Computed values

With r2SCAN+U, we obtain for Li$_{3}$Ni$_{4}$SbO$_{8}$ in No. 12 an electron effective mass in a direction tilted 10 degrees from the c axis of 0.47 mₑ, an electron effective mass m$_{e}$* along the b direction of 0.48 mₑ and an electron mass in a direction 10° away from the perpendicular to the b–c plane of 0.52 mₑ.
With DFT-r2SCAN, we obtain for Sm7VO4Se8 in Pbam an electron effective mass m$_{e}$* along the c direction of 5.0 mₑ.
With r2SCAN+U, we obtain for K$_{3}$CdNi$_{2}$F$_{9}$ in No. 164 a m$_{e}$* in the ab plane of 0.63 mₑ and an electron effective mass m$_{e}$* along the c direction of 0.61 mₑ.
Calculations on RhTeAt in No. 12 with r2SCAN+rVV10 yield an electron effective mass in a direction tilted 8 degrees from the c axis of 0.16 mₑ, an electron effective mass m$_{e}$* along the b direction of 0.31 mₑ and an electron mass in a direction 8° away from the perpendicular to the b–c plane of 0.46 mₑ.
With r2SCAN+rVV10, we obtain for BaH$_{2}$Br$_{4}$ in No. 43 an electron effective mass m$_{e}$* along the b direction of 1.5 mₑ, an electron mass parallel to the a-axis of 1.9 mₑ and an electron effective mass m$_{e}$* along the c direction of 2.8 mₑ.
Calculations on Sc$_{2}$Se$_{3}$ in No. 70 with DFT-r2SCAN yield an electron effective mass m$_{e}$* along the b direction of 0.43 mₑ, an electron mass parallel to the a-axis of 0.48 mₑ and an electron effective mass m$_{e}$* along the c direction of 0.55 mₑ.
With DFT-r2SCAN, we obtain for La$_{2}$Fe$_{2}$O$_{5}$S$_{2}$ in No. 12 an electron effective mass in a direction tilted 8 degrees from the c axis of 0.47 mₑ, an electron effective mass m$_{e}$* along the b direction of 1.7 mₑ and an electron mass in a direction 8° away from the perpendicular to the b–c plane of 2.9 mₑ.
With DFT-r2SCAN, we obtain for SrBeHf$_{2}$N$_{4}$ in No. 63 an electron mass parallel to the a-axis of 0.20 mₑ, an electron effective mass m$_{e}$* along the b direction of 0.48 mₑ and an electron effective mass m$_{e}$* along the c direction of 0.75 mₑ.